a-InGaZnO₄ at a low density of 5.24 g/cm³, O atom (of a hydroxyl; neighbours Zn at 1.97 Å (which has 4 O), Zn at 2.17 Å (4 O), In at 2.20 Å (5 O); H at 0.970 Å; 0.97 Å from the defect) at interstitial H (charge +1; as a hydroxyl; nearest metals Zn at 2.4 Å, In at 2.6 Å, Zn at 2.6 Å, Zn at 2.8 Å and In at 2.9 Å)
functional: r2SCAN ΔSCF
remark: a learned potential made the glass; without the cell's charged background, about 0.2 eV higher per unit of positive charge
O 1s BE shift vs. mean O BE of the defect-free film: 2.18 eV

α-cristobalite SiO₂(101) with 4.9 Q³ silanols/nm², O atom (in C8H8O2Ru; bonded to C; accepting an H bond from O; one of 2 alike) of the adsorbed product of the step Ru(chd)(CO)3 → Ru(chd)(CO)2* + CO (chd = 1,3-cyclohexadiene), θ = 0.61 nm⁻²
functional: PBEsol ΔSCF on r2SCAN+rVV10 geometries
remark: not checked against measurements; the product may have lower forms
core-level O 1s binding-energy shift (relative to O bonded to C in gaseous Ru(chd)(CO)3): -0.95 eV